Simulation summary

crystal, functional, remark, result
Mg monomer at a close-packed step on Mo(110), transition-state theory on RPBE with r2SCAN+rVV10's prefactor, the same calculation in r2SCAN+rVV10 missed its lab check on barriers, rate constant k(25 °C) per path for terrace hops 2.9e+09 s⁻¹; rate constant k(100 °C) per path for terrace hops 1.1e+10 s⁻¹; rate constant k(250 °C) per path for terrace hops 5.6e+10 s⁻¹; rate constant k(400 °C) per path for terrace hops 1.3e+11 s⁻¹
one adsorbed Ir atom at a B-type step (triangular microfacet) of Ir(111) with an alternating Ir–In step edge, transition-state theory on r2SCAN+rVV10, "this method missed its lab check on barriers; the adatom is metastable, as it's lower once it enters or rearranges the surface; the added element's arrangement is assumed", rate constant k(25 °C) per path for terrace hops 1.8e+06 s⁻¹; rate constant k(100 °C) per path for terrace hops 3e+07 s⁻¹; rate constant k(250 °C) per path for terrace hops 7.3e+08 s⁻¹; rate constant k(400 °C) per path for terrace hops 4.3e+09 s⁻¹
single Au adatom at a square-microfacet (A-type) step on the Al(111) surface, transition-state theory on RPBE with r2SCAN+rVV10's prefactor, "the same calculation in r2SCAN+rVV10 missed its lab check on barriers; only a scale, as the barrier is under 3 kT", rate constant k(400 °C) per path for terrace hops 1.3e+11 s⁻¹
Ru monomer at a close-packed step on Cu(100), transition-state theory on r2SCAN+rVV10, "this method missed its lab check on barriers; the adatom is metastable, as it's lower once it enters or rearranges the surface", rate constant k(25 °C) per path for terrace hops 0.59 s⁻¹; rate constant k(100 °C) per path for terrace hops 220 s⁻¹; rate constant k(250 °C) per path for terrace hops 190000 s⁻¹; rate constant k(400 °C) per path for terrace hops 8e+06 s⁻¹
Cu monomer at a close-packed step on Rh(100), transition-state theory on PBEsol, the same calculation in r2SCAN+rVV10 missed its lab check on barriers, rate constant k(25 °C) per path for terrace hops 6.3 s⁻¹; rate constant k(100 °C) per path for terrace hops 1500 s⁻¹; rate constant k(250 °C) per path for terrace hops 720000 s⁻¹; rate constant k(400 °C) per path for terrace hops 2.2e+07 s⁻¹
isolated Al atom adsorbed at the B-type ledge of Co(0001) (triangular microfacet geometry), transition-state theory on r2SCAN+rVV10 with RPBE's prefactor, "this method missed its lab check on barriers; only a scale, as the barrier is under 3 kT", rate constant k(250 °C) per path for terrace hops 1.2e+11 s⁻¹; rate constant k(400 °C) per path for terrace hops 2.2e+11 s⁻¹
single Mo adatom at a square-microfacet (A-type) step on the Ru(0001) surface, transition-state theory on PBEsol, the same calculation in r2SCAN+rVV10 missed its lab check on barriers, rate constant k(25 °C) per path for terrace hops 360 s⁻¹; rate constant k(100 °C) per path for terrace hops 35000 s⁻¹; rate constant k(250 °C) per path for terrace hops 6.6e+06 s⁻¹; rate constant k(400 °C) per path for terrace hops 1.2e+08 s⁻¹